First-principles data

monoclinic ordered Ni₂Ge₀.₅Si₀.₅ (C2/m)
functional: PET-OMat-S (machine-learned potential)
remark: doubtful
formation energy: -0.28 eV per atom

orthorhombic ZrTi₂VSi₄ (zirconium titanium vanadium silicide) (Pmm2)
functional: LDA
formation energy: -0.51 eV per atom